DFT results

When V_N⁰ (next to 1 Al and 3 In) in In4GaAlN6 in P3 (relative to the pure elements, supercell of 36 atoms) is calculated with DFT (PBEsol), the defect formation enthalpy ΔHf is 1.92 eV.
When Zr_i⁰ in Zr2Cu2GeSiP2 in P-4m2 (relative to the pure elements, supercell of 32 atoms) is calculated with DFT (PBEsol), the defect formation enthalpy ΔHf is 5.04 eV.
When a neutral Sn-on-Se antisite (site 3 of 4) in TiSn2TaSe8 in C2/m (24-atom cell, from the pure elements) is calculated with HSE06+D3(BJ) (remark: doubtful: it includes the strain energy of another functional's geometry), the defect formation enthalpy ΔHf is 1.36 eV.
When Ga_Ge⁰ (site 5 of 5) in Ti4GaGe7 in C2 (relative to the pure elements, supercell of 48 atoms) is calculated with PET-OMat-S (machine-learned potential), the defect formation enthalpy ΔHf is -0.11 eV.
When a neutral C vacancy in Ti2VCN2 in I4mm (30-atom cell, from the pure elements) is calculated with HSE06 hybrid DFT (remark: doubtful: it includes the strain energy of another functional's geometry), the defect formation enthalpy ΔHf is 0.44 eV.
We ran r2SCAN meta-GGA on V_As⁰ in ZnMnAsO in P4/nmm (relative to the pure elements, supercell of 32 atoms) (remark: doubtful) and found that its defect formation enthalpy ΔHf is 0.87 eV.
When V_La⁰ (site 2 of 3) in La5Ti2O12 in C2/m (relative to the pure elements, supercell of 38 atoms) is calculated with PET-OMat-S (machine-learned potential), the defect formation enthalpy ΔHf is 13.32 eV.
When Cu_S⁰ (next to 4 Sc) in Sc5CuS8 in F-43m (relative to the pure elements, supercell of 28 atoms) is calculated with HSE06 hybrid DFT (remark: doubtful: it includes the strain energy of another functional's geometry), the defect formation enthalpy ΔHf is 5.69 eV.
When a neutral Ar interstitial in Sr4Pd5Zn3 in P-6m2 (36-atom cell, from the pure elements) is calculated with r2SCAN+SOC (remark: doubtful: it includes the strain energy of another functional's geometry), the defect formation enthalpy ΔHf is 2.88 eV.
When V_N⁰ (site 1 of 3) in Al5BN3As3 in P3m1 (relative to the pure elements, supercell of 48 atoms) is calculated with DFT (PBEsol), the defect formation enthalpy ΔHf is 3.20 eV.
When a neutral Ge-on-Sn antisite (site 1 of 4) in Sn2Ge3 in Cm (30-atom cell, Sn-rich) is calculated with DFT-LDA (remark: doubtful: it includes the strain energy of another functional's geometry), the defect formation enthalpy ΔHf is 0.13 eV.
We ran PET-OMAD-S (machine-learned potential) on V_C⁰ (site 1 of 3) in TiTa3Nb2C3 in P3m1 (relative to the pure elements, supercell of 36 atoms) and found that its defect formation enthalpy ΔHf is 2.62 eV.